Calculations on the (100) surface of Sr2CdSb2 [Cmc21] (9.5 Å film) with HSE06 yield a calculated bandgap energy of 1.05 eV.